| Crystal | Space group | Theory | Result |
|---|---|---|---|
| Nb2Co2InBi | I-42d | DFT (r2SCAN) | average Bader volume of Nb 16.1 Å³; average Bader volume of Co 15.5 Å³; average Bader volume of In 20.0 Å³; average Bader volume of Bi 24.2 Å³ |
| rhombohedral MnZn₃Zr₂ | R3̄m | DFT (r2SCAN) | average Bader volume of Zr 16.9 Å³; average Bader volume of Mn 16.2 Å³; average Bader volume of Zn 16.7 Å³ |
| jeremejevite Al₆B₅F₃O₁₅ | - | DFT (r2SCAN) | average Bader volume of Al 3.2 Å³; average Bader volume of B 1.5 Å³; average Bader volume of O 13.2 Å³; average Bader volume of F 11.7 Å³ |
| tetragonal LaNNiZn | P4/nmm | DFT (r2SCAN) | average Bader volume of La 20.1 Å³; average Bader volume of Ni 14.7 Å³; average Bader volume of Zn 15.0 Å³; average Bader volume of N 14.6 Å³ |